Relaxed structures from a DFT study of Zr(NEtMe)4 adsorbed on fluorinated rutile SnO2(110), with 4.7 terminal F and 4.7 bridging F per nm²

They can include metastable forms and reference structures, such as a clean host or a free molecule. Learned potentials proposed many of the starting structures, and made any amorphous part.

A slab (C12F32H32N4O112Sn64Zr), relaxed in r2SCAN+rVV10 with the first 104 atoms held:
257
Lattice="14.4465 0 0 -6.2327 11.8843 0 0 0 38" pbc="T T F"
F 0.001 -0.001 5
F 2.834 1.485 5
F 5.666 2.97 5
F 8.499 4.456 5
F -3.115 5.941 5
F -0.283 7.427 5
F 2.55 8.912 5
F 5.382 10.398 5
F 7.221 0.004 5.769
F 10.053 1.489 5.769
F -1.56 2.974 5.769
F 1.272 4.46 5.769
F 4.104 5.946 5.769
F 6.937 7.431 5.769
F -4.677 8.917 5.769
F -1.844 10.402 5.769
Sn -0.003 0.004 6.896
Sn 2.83 1.49 6.896
Sn 5.662 2.975 6.896
Sn 8.495 4.461 6.896
Sn -3.119 5.946 6.896
Sn -0.287 7.432 6.896
Sn 2.546 8.918 6.896
Sn 5.378 10.403 6.896
O 12.404 0.45 7.004
O 4.869 1.046 7.01
O 0.79 1.935 7.004
O 7.701 2.531 7.01
O 3.623 3.421 7.004
O 10.534 4.017 7.01
O 6.455 4.906 7.004
O -1.08 5.502 7.01
O 9.288 6.392 7.004
O 1.752 6.988 7.01
O -2.326 7.877 7.004
O 4.585 8.473 7.01
O 0.506 9.363 7.004
O 7.417 9.959 7.01
O 3.339 10.848 7.004
O -4.197 11.444 7.01
Sn 8.637 0.747 7.099
Sn 11.469 2.233 7.099
Sn -0.145 3.718 7.099
Sn 2.688 5.204 7.099
Sn 5.52 6.689 7.099
Sn 8.353 8.175 7.099
Sn -3.261 9.661 7.099
Sn -0.429 11.146 7.099
O 7.22 0.006 8.351
O 10.052 1.491 8.351
O -1.562 2.977 8.351
O 1.271 4.463 8.351
O 4.103 5.948 8.351
O 6.936 7.434 8.351
O -4.678 8.919 8.351
O -1.845 10.405 8.351
O -0.003 0.005 8.982
O 2.829 1.491 8.982
O 5.662 2.977 8.982
O 8.494 4.462 8.982
O -3.12 5.948 8.982
O -0.287 7.433 8.982
O 2.546 8.919 8.982
O 5.378 10.404 8.982
Sn 1.414 0.747 10.277
Sn 4.246 2.232 10.277
Sn 7.079 3.718 10.277
Sn 9.912 5.204 10.277
Sn -1.702 6.689 10.277
Sn 1.13 8.175 10.277
Sn 3.963 9.66 10.277
Sn 6.795 11.146 10.277
Sn 7.221 0.004 10.414
O 5.2 0.414 10.362
O 12.073 1.081 10.362
Sn 10.053 1.49 10.414
O 8.033 1.899 10.362
O 0.459 2.567 10.362
Sn -1.561 2.976 10.414
O 10.865 3.385 10.362
O 3.292 4.052 10.362
Sn 1.272 4.461 10.414
O -0.749 4.87 10.362
O 6.125 5.538 10.362
Sn 4.104 5.947 10.414
O 2.084 6.356 10.362
O 8.957 7.024 10.362
Sn 6.937 7.432 10.414
O 4.916 7.842 10.362
O -2.657 8.509 10.362
Sn -4.677 8.918 10.414
O 7.749 9.327 10.362
O 0.176 9.995 10.362
Sn -1.845 10.403 10.414
O -3.865 10.813 10.362
O 3.008 11.48 10.362
O -0.003 0.005 11.594
O 2.83 1.49 11.594
O 5.662 2.976 11.594
O 8.495 4.461 11.594
O -3.119 5.947 11.594
O -0.286 7.433 11.594
O 2.546 8.918 11.594
O 5.378 10.404 11.594
O 7.23 0.01 12.457
O 10.064 1.496 12.471
O 12.884 2.976 12.474
O 1.272 4.46 12.47
O 4.102 5.949 12.47
O 6.937 7.433 12.473
O 9.758 8.914 12.469
O -1.853 10.401 12.456
Sn 14.443 0.004 13.63
Sn 2.828 1.491 13.621
Sn 5.666 2.978 13.621
Sn 8.496 4.464 13.632
Sn 11.326 5.946 13.634
Sn -0.292 7.432 13.622
Sn 2.547 8.919 13.617
Sn 5.38 10.407 13.627
O 12.424 0.416 13.728
O 4.851 1.08 13.716
O 0.809 1.897 13.73
O 7.687 2.567 13.718
O 3.645 3.382 13.736
O 10.515 4.053 13.734
O 6.476 4.87 13.728
O -1.101 5.539 13.729
O 9.308 6.358 13.732
O 1.728 7.027 13.736
O -2.312 7.843 13.716
O 4.567 8.514 13.73
O 0.523 9.329 13.714
O 7.399 9.995 13.728
O 3.358 10.816 13.719
Sn -0.427 11.148 13.733
O -4.215 11.478 13.72
Sn 8.649 0.755 13.764
Sn 11.472 2.235 13.795
Sn -0.146 3.718 13.783
Sn 2.686 5.204 13.782
Sn 5.52 6.691 13.782
Sn 8.35 8.174 13.792
Sn -3.272 9.656 13.76
O 7.214 0.008 15.07
O 10.042 1.484 15.123
O -1.563 2.979 15.117
O 1.27 4.459 15.102
O 4.104 5.948 15.101
O 6.938 7.43 15.112
O -4.665 8.926 15.117
O -1.836 10.403 15.068
O 2.837 1.462 15.713
O 5.688 2.953 15.713
O 8.502 4.452 15.733
O -3.125 5.962 15.738
O -0.322 7.458 15.717
O 2.533 8.945 15.701
O 5.375 10.43 15.723
O 8.217 11.871 15.729
Sn 4.242 2.247 16.919
Sn 1.128 8.161 16.912
Sn 3.965 9.659 16.933
Sn 1.41 0.75 16.955
Sn 7.077 3.729 16.965
Sn 9.91 5.206 16.982
Sn -1.704 6.685 16.98
Sn 6.794 11.149 16.98
Sn 7.215 0.014 17.104
O 5.184 0.443 17.149
O 12.085 1.044 17.141
O 0.482 2.531 17.114
O 3.314 4.021 17.104
O -0.762 4.91 17.131
O 6.134 5.503 17.127
O 2.058 6.388 17.095
O 8.98 6.997 17.145
O 4.892 7.879 17.102
O 7.733 9.367 17.13
O 0.205 9.975 17.142
Sn -1.833 10.402 17.097
Sn 10.054 1.489 17.202
O 7.99 1.916 17.182
Sn -1.56 2.978 17.193
O 10.838 3.414 17.152
Sn 1.272 4.458 17.178
Sn 4.099 5.953 17.175
Sn 6.933 7.434 17.189
O -2.615 8.499 17.189
Sn -4.681 8.924 17.192
O -3.839 10.86 17.18
O 2.985 11.432 17.18
F 0.018 0.004 18.333
F 2.847 1.494 18.311
F 5.64 2.964 18.307
F 8.484 4.454 18.335
F -3.117 5.962 18.343
F -0.271 7.466 18.328
F 2.532 8.893 18.277
F 5.353 10.401 18.325
F 9.967 1.395 19.132
F -1.551 2.965 19.111
F 1.319 4.452 19.102
F 4.054 5.984 19.102
F 6.911 7.45 19.107
F -4.622 9 19.12
F -1.562 10.456 19.142
F 0.789 11.853 19.194
H 2.968 10.929 20.05
H 1.98 7.642 20.211
H -2.399 8.7 20.172
H 3.504 2.472 20.266
H 3.601 9.289 20.4
H -3.483 11.06 20.36
H 6.145 2.386 20.549
H 2.035 0.785 20.685
C 2.908 10.069 20.72
N 1.551 9.583 20.814
Zr -0.296 10.997 20.862
C 2.802 0.067 20.986
N 4.127 0.649 20.966
H 5.271 3.852 20.966
H 0.424 7.854 21.036
C 1.471 8.153 21.039
C 4.078 2.085 21.121
C 5.407 2.803 21.234
C -2.3 8.573 21.244
H 8.466 0.723 21.288
H -1.971 7.545 21.448
H -3.303 8.689 21.669
H 3.234 10.414 21.708
N -1.359 9.531 21.813
H 3.432 2.311 21.985
H -3.651 11.63 22.014
H 5.805 2.758 22.244
C 8.039 0.913 22.276
H 7.834 1.991 22.309
C 2.155 7.718 22.34
H 3.232 7.88 22.296
N 6.784 0.174 22.41
H 1.981 6.651 22.478
H 10.028 1.01 23.102
H -0.7 8.146 23.237
H 1.749 8.256 23.198
C -1.049 9.189 23.203
C 9.059 0.584 23.364
H -0.214 9.803 23.548
H 2.944 11.389 23.491
H 5.084 0.096 23.646
C 6.12 0.437 23.673
H 6.116 1.511 23.901
H -3.032 8.649 23.921
H -2.634 10.356 24.125
C -2.227 9.343 24.16
H 8.76 0.997 24.329
H 0.381 11.816 24.513
H -1.905 9.142 25.184
